Simulation summary

Q: What does B3LYP-D4/C-PCM with no outer waters give for aqueous [Ta(C6H4O2)(OH)3(H2O)] (distorted octahedral, singlet, ligand bound by 2 phenolic O; ligand, in any protonation state: catecholate)?
A: The shortest bond length from Ta to the ligand's phenolic O is 2.015 Å, the longest bond length from Ta to the ligand's phenolic O is 2.041 Å, the smallest Ta–O bond length to a hydroxido ligand is 1.927 Å, the longest Ta–OH bond length is 1.933 Å and the Ta–O distance to the aqua ligand is 2.303 Å.